Simulation summary

- Ge3Si3N8 (P-6), Sn substituting for Si, 1 in 6: r2SCAN meta-GGA a-axis lattice constant 7.927 angstrom, lattice constant c 3.039 angstrom, mean dopant-site bond length (CN = 4) 1.984 angstrom, ΔV_atom/V_atom 4.226 %
- Ta2W3Mo2 (C2/m), neutral Mo_{W} (8-fold site), 28-atom supercell, elemental reference states: r2SCAN meta-GGA defect formation energy -0.06 eV
- LaTa2Ir2 (I4/mmm), Co_{Ir}, 1 of 10 replaced: r2SCAN+rVV10+SOC average DOS within approximately ±0.4 eV of the Fermi level 0.592 states/eV per atom
- GaBP2 (P-4m2), Bi_{P}, 1 of 16 replaced: DFT-LDA calculated gap between the highest occupied and lowest unoccupied levels 0.070 eV
- Ag2Al3 (R-3m), (0001) surface, 10.8 Å film: r2SCAN+D4 average DOS within approximately ±0.2 eV of the Fermi level 0.372 states/eV per atom
- SrGeN2 (P21/c): r2SCAN+SOC (remark: doubtful) direction-averaged hole mass mh (harmonic mean) 1.981 m₀
- PdAu4Ag3 (I4/mmm), (100) surface, 6.1 Å film: HSE06 hybrid DFT work function φ 4.64 eV
- BeZn2Hg2Te5 (Pm): r2SCAN meta-GGA electron effective mass m* 0.08 m₀